Fe2(PO4)F3 (space group P21) was studied in PBE, where its net magnetic moment μ equals 0.00 μB per atom.
Sr3CoO5 (space group P63mc) was studied in r2SCAN+U (remark: the magnetic order is undecided), where its net magnetic moment μ equals 0.56 μB per atom.
EuOF (space group R-3m) was studied in r2SCAN (remark: the magnetic order is undecided), where its net magnetic moment μ equals 0.00 μB per atom.
tetragonal IrLi₂H₇ (space group P4̄2m) was studied in r2SCAN+D4, where its net magnetic moment μ equals 0.00 μB per atom.
Within r2SCAN, A15 AuZr₃ (space group Pm3̄n) is found to have a net magnetic moment μ of 0.00 μB per atom.
Within PBE, rhombohedral Li₇N₂F (space group R3̄m) is found to have a net magnetic moment μ of 0.00 μB per atom.
orthorhombic Ti₃O₅ (space group Cmc2₁) was studied in r2SCAN+U, where its net magnetic moment μ equals 0.00 μB per atom.
Within r2SCAN+D4, As3S6I (space group P-1) is found to have a net magnetic moment μ of 0.00 μB per atom.